{"compound": "SrY2O4", "space_group": "Pnma", "method": "r2SCAN meta-GGA", "lattice thermal conductivity in r2SCAN at 300 K in the best direction [W/(m K)]": 7.19}
{"compound": "BaSiN2", "space_group": "Cmce, no. 64", "method": "r2SCAN meta-GGA", "lattice thermal conductivity in r2SCAN at 300 K in the best direction [W/(m K)]": 9.96}
{"compound": "calcium orthotellurate (Ca3TeO6)", "space_group": "P21/c, no. 14", "method": "r2SCAN meta-GGA", "lattice thermal conductivity in r2SCAN at 300 K in the best direction [W/(m K)]": 3.44}
{"compound": "orthorhombic barium germanate", "method": "r2SCAN meta-GGA", "lattice thermal conductivity in r2SCAN at 300 K in the best direction [W/(m K)]": 1.96}
{"compound": "Lu4Zr3O12", "space_group": "P-1", "method": "r2SCAN meta-GGA", "lattice thermal conductivity in r2SCAN at 300 K in the best direction [W/(m K)]": 5.63}
{"compound": "CuAu-ordered Ga0.5Al0.5As", "system": "temperature: 300", "method": "r2SCAN meta-GGA", "lattice thermal conductivity in r2SCAN at 300 K in the best direction [W/(m K)]": 45.19, "mean lattice thermal conductivity with one isotope of each element at 300 K by the Boltzmann equation in r2SCAN [W/(m K)]": 43.88, "share of the heat-carrying phonons' scattering that is by four-phonon collisions at 300 K by the Boltzmann equation in r2SCAN [%]": 10.0, "free path beyond which half of the heat is carried at 300 K by the Boltzmann equation in r2SCAN [nm]": 241.8, "lattice thermal conductivity along a at 300 K by the Boltzmann equation in r2SCAN [W/(m K)]": 45.19, "lattice thermal conductivity along b at 300 K by the Boltzmann equation in r2SCAN [W/(m K)]": 45.19, "measured": "Ga0.5Al0.5As (alloy, F-43m): thermal conductivity = 11 W/(m K) (alloy)"}
{"compound": "monoclinic aluminium niobate", "method": "r2SCAN meta-GGA", "lattice thermal conductivity in r2SCAN at 300 K in the best direction [W/(m K)]": 21.16}
{"compound": "Y2ZrO5", "space_group": "Pnma, no. 62", "system": "temperature: 300", "method": "r2SCAN meta-GGA", "lattice thermal conductivity in r2SCAN at 300 K in the best direction [W/(m K)]": 8.07, "mean lattice thermal conductivity with one isotope of each element at 300 K by the Boltzmann equation in r2SCAN [W/(m K)]": 5.60, "share of the heat-carrying phonons' scattering that is by four-phonon collisions at 300 K by the Boltzmann equation in r2SCAN [%]": 4.0, "free path beyond which half of the heat is carried at 300 K by the Boltzmann equation in r2SCAN [nm]": 39.0, "lattice thermal conductivity along a at 300 K by the Boltzmann equation in r2SCAN [W/(m K)]": 4.32, "lattice thermal conductivity along b at 300 K by the Boltzmann equation in r2SCAN [W/(m K)]": 8.07}
{"compound": "tetragonal lanthanum oxyfluoride", "method": "r2SCAN meta-GGA", "lattice thermal conductivity in r2SCAN at 300 K in the best direction [W/(m K)]": 8.40}
{"compound": "Ge3SiO8", "space_group": "P3221", "method": "r2SCAN meta-GGA", "lattice thermal conductivity in r2SCAN at 300 K in the best direction [W/(m K)]": 8.70}
{"compound": "calcium scandate (CaSc2O4)", "space_group": "Pnma, no. 62", "method": "r2SCAN meta-GGA", "lattice thermal conductivity in r2SCAN at 300 K in the best direction [W/(m K)]": 11.41}
{"compound": "GaAl3N4", "space_group": "Cm", "method": "r2SCAN meta-GGA", "lattice thermal conductivity in r2SCAN at 300 K in the best direction [W/(m K)]": 173.15}